First-principles data

otherwise hydrogen-terminated Si(001) 2x1 surface, reaction Si2H6(g) → SiH3* + SiH3* (dissociative adsorption) at the two atoms of one dimer (bare Si and bare Si), periodic surface cell, 2.36 nm² / r²SCAN+rVV10 / zero-point correction to the activation barrier (from the adsorbed state) -0.09 eV / zero-point correction to the transition-state energy (relative to the separated reactants) -0.05 eV / zero-point correction to the adsorption energy before reaction 0.03 eV / zero-point correction to the reaction energy (from the separated reactants to the product) 0.04 eV
α-cristobalite SiO2(101) with 2.4 OSiMe3 and 2.4 OH per nm², etch step (*O)Si(CH3)3 + H2O(g) → *OH + Si(CH3)3(OH)(g) (H2O breaking the last Si-O back bond), 1.63 nm² cell / r²SCAN+rVV10 / zero-point correction to the activation barrier (from the adsorbed state) -0.01 eV / zero-point correction to the transition-state energy (relative to the separated reactants) 0.10 eV / zero-point correction to the adsorption energy before reaction 0.11 eV / zero-point correction to the reaction energy (from the separated reactants to the separated products) 0.00 eV
Si0.5Ge0.5(100)-(2×1), with one H on each dimer atom, reaction Si-H* + SiH3(NiPr2) → Si-SiH3* + HNiPr2 (ligand exchange on a hydrogen-ended surface), 1.22 nm² cell / r²SCAN+rVV10 (remark: one random arrangement of the alloy) / zero-point correction to the activation barrier (from the adsorbed state) 0.11 eV / zero-point correction to the transition-state energy (relative to the separated reactants) 0.12 eV / zero-point correction to the adsorption energy before reaction 0.01 eV / zero-point correction to the reaction energy (from the separated reactants to the separated products) 0.07 eV